Computed values

La3TiO in Pm-3m / PBEsol / N(E) within ~0.4 eV of EF: 1.192 states/eV per atom / largest normal-mode wavenumber at the simulation cell's Brillouin-zone center: 395.3 cm^-1
full-Heusler ScPd2Pb / HSE06 / N(E) within ~0.2 eV of EF: 0.354 states/eV per atom / mean Fermi velocity ⟨vF⟩: 7.310 10⁵ m/s